According to transition-state theory on r2SCAN+rVV10, the reaction Mn(EtCp)2 → Mn(EtCp)* + EtCp* (Mn(EtCp)2 = bis(ethylcyclopentadienyl)manganese) on clean (100) surface of TiN (in-plane cell area 1.16 nm², pressure of the gas 10 Pa) (remark: this method missed its lab check on sticking probabilities; a higher saddle may lie on the way; a lower path may exist; a structure isn't fully relaxed; crowded by its periodic images; the adsorbed molecule has a nearly broken bond; the gas's spin state is unsure) has a log10 of the forward rate per site in s⁻¹ at 250 °C, ignoring the reverse reaction of 4.2.